Simulation summary

Formula & Space group & Case & Theory & Remark & Highest zone-center phonon frequency [cm⁻¹] \\
\hline
ScTlSe2 & R-3m & -3.6% uniaxial strain along [0001] & r2SCAN & without LO-TO splitting & 262 \\